Computed values

GGA-PBEsol predicts that Nb2Co4AlGa in P4/mmm (1 + 1 superlattice) has a formation energy per atom of -0.40 eV/atom.
GGA-PBEsol gives MgNbCo$_{2}$ in Fm$\bar{3}$m a total magnetic moment per atom of 0.25 Bohr magnetons per atom.
PET-OMAD-S (machine-learned potential) predicts that HfZrRh$_{2}$Pd$_{2}$Ag$_{2}$ in Pmmm (superlattice with 1/1 periodicity) has a B$_{0}$ of 176 GPa.
DFT-LDA predicts that V$_{6}$GaNi in Pm$\bar{3}$ (superlattice with 1/1 periodicity) has a density of states within about 0.4 eV of the Fermi energy of 1.383 states/eV per atom and a maximum site-projected spin moment of 0.000 μB.
r²SCAN predicts that Na$_{2}$ZnFeF$_{6}$ in Amm2 (superlattice with 2/2 periodicity) has a total magnetic moment per atom of 0.40 Bohr magnetons per atom.
PET-OMat-S (machine-learned potential) gives Ti$_{2}$Pt in I4/mmm a shear modulus (VRH average) of 59.73 GPa, a Young's modulus (Voigt–Reuss–Hill average) of 158.4 GPa, a c$_{11}$ of 210.5 GPa, a c$_{12}$ of 153.7 GPa, a c$_{13}$ of 110.0 GPa and a c$_{33}$ of 204.0 GPa.
GGA-PBEsol predicts that AlGaS$_{2}$Te in Pmm2 (superlattice with 2/2 periodicity) has a shear modulus (VRH average) of 20.10 GPa, a Young's modulus (Voigt–Reuss–Hill average) of 48.62 GPa, a median optical transition energy of 5.176 eV, a Poisson's ratio (Voigt–Reuss–Hill average) of 0.210, an aggregate compressional wave velocity V$_{P}$ of 3.778 km s⁻¹ and a v$_{t}$ (polycrystal) of 2.290 km s⁻¹.
r²SCAN predicts that NaTiS2 in P-3m1 has a density of states within about 0.4 eV of the Fermi energy of 0.568 states/eV per atom.
r²SCAN predicts that Pb$_{3}$S$_{2}$I$_{2}$ in C2/m has a cell volume per atom of 35.7 Å³/atom.
HSE06+D3 predicts that a sheet of NbS2H (two layers, parallel, S over H) has a conduction band minimum below the vacuum level of 4.04 eV.
MACE-MPA-0 (machine-learned potential) gives KSbSTe in P2$_{1}$/m a B$_{0}$ of 18 GPa.
GGA-PBEsol gives La$_{2}$Ir$_{3}$NiAs$_{2}$P$_{2}$ in P$\bar{4}$m2 (superlattice with 1/1 periodicity) a cell volume per atom of 17.3 Å³/atom.